crystal  symmetry  method  transparency bandwidth above the lowest plasmon energy [eV]  hyperbolic bandwidth [eV]  C* value in CIELAB colour space  L*  red–green coordinate a*  CIE 1976 colour parameter b*
AlGa2O4  Imma, orthorhombic  r2SCAN  3.80  1.16  32  44  -20  24
Ba2NbO4  I4/mmm  r2SCAN  2.45  0.36  13  31  0.00  -13
BaHg  Pm-3m, cubic  r2SCAN+rVV10  0.00  0.00  6  83  0.00  -6
B4N4Zn  P-3m1, trigonal  r2SCAN+rVV10  0.57  1.23  13  49  -7  -11